Formula & Space group & System & Functional & Result \\
\hline
VNi$_3$AlGa & P4mm & - & PET-OMat-S (machine-learned potential) & lowest q = 0 optical phonon frequency ν$_{opt}$ (minus sign if imaginary) 111.6 cm^-1 \\
TiGa7 & Fm-3m & +0.5% biaxial strain in the (001) plane & PBEsol & near-Fermi-level density of states (DOS, window half-width ≈ 0.2 eV) 0.531 states/eV per atom; ΔE vs. the undeformed cell 0.298 meV/atom; ⟨σ$_∥$⟩ (tension positive) 0.612 GPa \\
Sc5GaAs6 & P4/mmm & - & PET-OMAD-S (machine-learned potential) & bulk modulus K 84 GPa \\
C$_6$H$_3$F$_5$O$_3$Se & P$\bar{1}$ & - & DD-r2SCANH & calculated band gap E$_g$ 6.7 eV \\